intermetallic AgIn (R-3m, rhombohedral) (biaxially strained by +3% in the (0001) plane, cell otherwise fixed) was studied in r2SCAN+rVV10, where its density of states within about 0.2 eV of the Fermi level equals 0.344 states/eV per atom and its mean Fermi velocity equals 12.38 10⁵ m/s.
CdB2ZrO6 (R-3, rhombohedral) (ε_biax = +2% in the (0001) plane) was studied in HSE06@PBE, where its calculated smallest direct gap equals 5.744 eV.